Calculated properties

Q: What does ωB97M-V//ωB97X-D3(BJ) give for the gas-phase dissociation SbO(OH) → Sb(OH) + O (remark: not checked against measurements)?
A: The bond dissociation energy at 0 K is 4.70 eV.

Q: What does PBE0-D3(BJ)//ωB97X-D3(BJ) give for the gas-phase dissociation SiPh(OMe)3 → SiPh(OMe)2 + OCH3 (remark: not checked against measurements)?
A: The bond dissociation energy at 0 K is 4.94 eV.

Task: estimate the r2SCAN-D4//ωB97X-D3(BJ) result for the dissociation of RuH2 into RuH and H in the gas phase (remark: not checked against measurements).
Answer: bond dissociation energy at 0 K 2.65 eV

Q: What does r2SCAN-D4//ωB97X-D3(BJ) give for the dissociation of C2HF into C2F and H in the gas phase (parent molecule: fluoroacetylene) (remark: not checked against measurements)?
A: The bond dissociation energy at 0 K is 5.49 eV.

Task: estimate the PBE0-D3(BJ)//ωB97X-D3(BJ) result for the gas-phase dissociation Zn(OH)(hfac) → Zn(hfac) + OH (hfac: hexafluoroacetylacetonato) (remark: not checked against measurements).
Answer: bond dissociation energy at 0 K 3.96 eV

Q: What does PBE0-D3(BJ)//ωB97X-D3(BJ) give for the gas-phase dissociation AlMe2(OAc) → AlMe2 + OAc (remark: not checked against measurements)?
A: The bond dissociation energy at 0 K is 5.72 eV.

Task: estimate the PBE0-D3(BJ)//ωB97X-D3(BJ) result for the gas-phase dissociation AlH2(NEtMe) → AlH2 + NEtMe (remark: not checked against measurements).
Answer: bond dissociation energy at 0 K 3.80 eV

Q: What does r2SCAN-D4//ωB97X-D3(BJ) give for the dissociation of FCN into CN and F in the gas phase (parent molecule: cyanogen fluoride) (remark: not checked against measurements)?
A: The bond dissociation energy at 0 K is 5.29 eV.

Task: estimate the ωB97M-V//ωB97X-D3(BJ) result for the gas-phase dissociation YCl2(OMe) → YCl(OMe) + Cl (remark: not checked against measurements).
Answer: bond dissociation energy at 0 K 5.37 eV

Q: What does B2GP-PLYP-D3(BJ)//ωB97X-D3(BJ) give for the gas-phase dissociation BMe3(NCMe) → BMe3 + MeCN (NCMe: acetonitrile) (remark: not checked against measurements)?
A: The bond dissociation energy at 0 K is 0.13 eV.

Task: estimate the r2SCAN-D4//ωB97X-D3(BJ) result for the dissociation of TaClBr3 into TaBr3 and Cl in the gas phase (remark: not checked against measurements; a ground state's spin is unsure).
Answer: bond dissociation energy at 0 K 4.56 eV

Task: estimate the CCSD(T)//ωB97X-D3(BJ) result for the gas-phase dissociation InCl(OEt) → InCl + OEt (remark: not checked against measurements; a structure keeps a stray imaginary mode).
Answer: bond dissociation energy at 0 K 1.05 eV

Q: What does ωB97M-V//ωB97X-D3(BJ) give for the gas-phase dissociation RhCp(NH3) → Rh(NH3) + Cp (remark: not checked against measurements)?
A: The bond dissociation energy at 0 K is 3.24 eV.

Q: What does PBE0-D3(BJ)//ωB97X-D3(BJ) give for the gas-phase dissociation Zr(NMe2)3 → Zr(NMe2)2 + NMe2 (remark: not checked against measurements; a ground state's spin is unsure)?
A: The bond dissociation energy at 0 K is 3.79 eV.

Q: What does r2SCAN-D4//ωB97X-D3(BJ) give for the reaction Sb(SH)3(g) → Sb(SH)2(g) + SH(g) (remark: not checked against measurements)?
A: The bond dissociation energy at 0 K is 2.48 eV.

Task: estimate the CCSD(T)//ωB97X-D3(BJ) result for the gas-phase dissociation 1,3-C4H6 → CH2CHCCH2 + H (parent molecule: 1,3-butadiene) (remark: not checked against measurements).
Answer: bond dissociation energy at 0 K 4.31 eV